Simulation summary

amorphous InGaZnO4, In atom (bonded to 6 O; 2.62 Å from the defect) at interstitial H (charge +1; as a hydroxyl; nearest metals In at 2.4 Å, In at 2.6 Å, Ga at 2.9 Å, In at 3.0 Å and Ga at 3.1 Å); r2SCAN meta-GGA (remark: not checked against measurements; a learned potential made the glass; without the cell's charged background, about 0.2 eV higher per unit of positive charge; with the core hole its sign may differ); initial-state In 1s binding-energy shift (relative to its element's mean in the defect-free film): 0.08 eV; initial-state In 1s binding-energy shift (relative to the same atom without the defect): 0.11 eV
O₂ on aminated monoclinic HfO₂(001) bearing 3.8 nm⁻² bridging NH₂ and 3.8 nm⁻² bridging OH, molecular adsorbate, areal density 0.95 nm⁻²; r²SCAN+rVV10 (remark: not checked against measurements; the surface is metastable, as it has a lower form); adsorption energy (negative if bound): -0.21 eV
gas-phase ion-pair formation e⁻ + AsH2(OMe) → AsH(OMe)⁺ + H⁻ + e⁻; CCSD(T)//ωB97X-D3(BJ) (remark: not checked against measurements); thermochemical threshold energy at 0 K: 10.15 eV
gas-phase dissociation In(MeCp)Me2⁺ → InMe2⁺ + MeCp; ωB97M-V//ωB97X-D3(BJ) (remark: not checked against measurements); dissociation energy at 0 K: 1.19 eV